Calculated properties

## Ba3 Fe1 O9 Sn2 (#164), under 10 GPa
AM05 results
net magnetic moment: 0.27 μB/atom

## Co3Zn2B2 (Cmmm), spins alternating (001) planes
r²SCAN results
net magnetic moment: 0.00 μB/atom